Computed values

NaBaP3O9 [P212121], interstitial Na, in the growth that favours it most by r²SCAN with HSE06 band edges (remark: further charges may be stable) => defect formation energy at mid-gap 0.35 eV
monoclinic barium platinum phosphide BaPt<sub>2</sub>P<sub>3</sub> [P2<sub>1</sub>/c], V<sub>P</sub>, Wyckoff position 4e (0.07, 0.12, 0.57), at the chemical potential limit most favorable to the defect by r²SCAN with HSE06 band edges (remark: further charges may be stable) => defect formation energy at mid-gap 1.76 eV
Tm4O4(BO3)Cl [P21/c], Be on B's site, in the growth that favours it most by r²SCAN with HSE06 band edges => defect formation energy at mid-gap -0.02 eV
Cu2InGaTe2Se2 [C2], N on Se's site, in the growth that favours it most by r²SCAN+rVV10 with HSE06 band edges => defect formation energy at mid-gap 2.14 eV
monoclinic S1 Se2 Zn3 [Cc], Se<sub>S</sub>, Δμ at the growth limit of lowest defect ΔH<sub>f</sub> by r²SCAN with HSE06 band edges => defect formation energy at mid-gap -0.03 eV
In4As3P [P-43m], As on In's site, in the growth that favours it most by r²SCAN+rVV10 with HSE06 band edges => defect formation energy at mid-gap 1.27 eV
tetragonal Cd4 S1 Se2 Te1 [I-42m], H<sub>i</sub>, Δμ at the growth limit of lowest defect ΔH<sub>f</sub> by r²SCAN+rVV10 with HSE06 band edges => defect formation energy at mid-gap 1.33 eV
triclinic lanthanum zirconium oxide La<sub>4</sub>Zr<sub>3</sub>O<sub>12</sub> [P1], V<sub>O</sub>, Wyckoff 1a (0.66, 0.49, 0.18), at the chemical potential limit that most favors the defect by r²SCAN with HSE06 band edges => defect formation energy at mid-gap -2.36 eV
monoclinic As2 S1 Se2 [C2/m], V<sub>Se</sub>, 4i, frac. coords. 0.48 0 0.72, growth conditions minimizing the defect's E<sub>form</sub> by r²SCAN+rVV10 with HSE06 band edges (remark: further charges may be stable) => defect formation energy at mid-gap 1.07 eV
monoclinic strontium calcium phosphide SrCa<sub>4</sub>P<sub>8</sub> [C2/m], As<sub>P</sub>, Wyckoff position 8j (0.22, 0.35, 0.73), chemical potential limit giving the lowest defect formation energy by r²SCAN with HSE06 band edges => defect formation energy at mid-gap 0.09 eV
monoclinic copper mercury indium sulfide Cu<sub>2</sub>HgIn<sub>2</sub>S<sub>5</sub> [Cm], F<sub>S</sub>, Wyckoff 2a (0.29, 0, 0.53), at the chemical potential limit that most favors the defect by r²SCAN with HSE06 band edges => defect formation energy at mid-gap 1.07 eV
orthorhombic silver sesquioxide (Ag<sub>2</sub>O<sub>3</sub>) [Fdd2], V<sub>O</sub>, 16b (0.02, 0.33, 0.12), μ<sub>i</sub> set by the competing phases the host would decompose into by r²SCAN with HSE06 band edges (remark: further charges may be stable) => defect formation energy at mid-gap 0.39 eV
Sr2Bi2O2Se3 [C2/m], La on Sr's site, in the growth that favours it most by r²SCAN with HSE06 band edges => defect formation energy at mid-gap 0.24 eV
tetragonal barium calcium tungsten oxide (Ba<sub>2</sub>CaWO<sub>6</sub>) [I4/m], V<sub>Ba</sub>, Δμ at the growth limit of lowest defect ΔH<sub>f</sub> by r²SCAN with HSE06 band edges (remark: further charges may be stable) => defect formation energy at mid-gap 1.11 eV
alpha-trimagnesium diantimonide, Tm<sub>Mg</sub>, Wyckoff 1a (0, 0, 0), at the chemical potential limit that most favors the defect by r²SCAN+rVV10 with HSE06 band edges => defect formation energy at mid-gap 0.00 eV
orthorhombic magnesium beryllium oxide MgBeO<sub>2</sub> [Pna2<sub>1</sub>], V<sub>Mg</sub>, Δμ at the growth limit of lowest defect ΔH<sub>f</sub> by r²SCAN with HSE06 band edges => defect formation energy at mid-gap 0.91 eV
AgCd2InSe4 [I-42m], Ag vacancy, in the growth that favours it most by r²SCAN+rVV10 with HSE06 band edges => defect formation energy at mid-gap 0.53 eV
monoclinic O4 Se4 Ti1 Y4 [C2/m], V<sub>Se</sub>, 4i, frac. coords. 0.12 0 0.63, growth conditions minimizing the defect's E<sub>form</sub> by r²SCAN with HSE06 band edges (remark: further charges may be stable; By its imaginary polar vibration the perfect crystal would distort at 0 K, and these numbers are for the undistorted form) => defect formation energy at mid-gap -0.42 eV
tetragonal cadmium zinc telluride CdZnTe<sub>2</sub> [P-4m2], Tb<sub>Cd</sub>, Δμ at the growth limit of lowest defect ΔH<sub>f</sub> by r²SCAN+rVV10 with HSE06 band edges => defect formation energy at mid-gap 1.24 eV
CuZn2AlSe4 [I-42m], Co on Zn's site, in the growth that favours it most by r²SCAN with HSE06 band edges => defect formation energy at mid-gap -0.08 eV
triclinic O6 Sb2 W1 [P-1], Te<sub>Sb</sub>, 2i, frac. coords. 0.13 0.57 0.67, growth conditions minimizing the defect's E<sub>form</sub> by r²SCAN with HSE06 band edges => defect formation energy at mid-gap -0.26 eV
monoclinic hafnium trisulphide (HfS<sub>3</sub>) [P2<sub>1</sub>/m], As<sub>S</sub>, Wyckoff position 2e (0.03, 0.25, 0.83), at the chemical potential limit most favorable to the defect by r²SCAN+rVV10 with HSE06 band edges => defect formation energy at mid-gap 1.86 eV
MgBeSe2 [I-42d], Br on Se's site, in the growth that favours it most by r²SCAN with HSE06 band edges (remark: further charges may be stable) => defect formation energy at mid-gap 0.65 eV
cubic gallium aluminum antimonide Ga<sub>3</sub>AlSb<sub>4</sub> [P-43m], Ga<sub>i</sub>, Δμ at the growth limit of lowest defect ΔH<sub>f</sub> by r²SCAN+rVV10 with HSE06 band edges (remark: further charges may be stable) => defect formation energy at mid-gap 2.04 eV